Calculated properties

[r²SCAN] Sr3PbO4 (strontium lead oxide) in Pm-3m: formation enthalpy = -2.52 eV atom⁻¹
[HISS] SrZn3 in Pmmn, (100) surface, 6.4 Å film: density of states within about 0.2 eV of the Fermi energy = 0.423 states/eV per atom
[PBEsol] CuHgO2 in C2/m, (010) surface, 7.5 Å film: electron work function = 5.08 eV
[r2SCAN+SOC] Hf6RuIn2 in P-62m, neutral Ru-on-Hf antisite (14-fold site), 27-atom cell: density of states within about 0.4 eV of the Fermi energy = 0.771 states/eV per atom
[HISS+SOC] layered perovskite Sr2RuO4 in I4/mmm, (100) surface, 7.7 Å film: E_vac − E_VBM = 4.15 eV
[PBEsol] ThPt2 intermetallic in I4/mmm, (100) surface, d_slab = 4.1 Å: electron work function = 4.02 eV
[GAM] Sc3Rh7P4 (scandium rhodium phosphide) in C2/m: density of states within about 0.4 eV of the Fermi energy = 0.567 states/eV per atom
[HSE12s] PdAl intermetallic in P2_13, vanadium incorporated on the palladium sublattice, 3.12% V substitution (remark: doubtful): density of states within about 0.4 eV of the Fermi energy = 0.191 states/eV per atom
[N12] Ge3Si3N8 in R3, Bi substituting for Ge, 1 in 6 (remark: doubtful: it includes the strain energy of another functional's geometry): substitution energy = 4.82 eV
[PBEsol] Ag2GeHgS2Se2 in Fmm2, (110) surface, d_slab = 8.6 Å: conduction band minimum below the vacuum level = 4.96 eV
[HISS] AsBaHMg in P3m1, (11-20) surface, d_slab = 9.0 Å: E_vac − E_VBM = 4.70 eV
[SevenNet-l3i5 (machine-learned potential)] ZrCr5MoP4 (zirconium chromium molybdenum phosphide) in Amm2: bulk modulus K = 176 GPa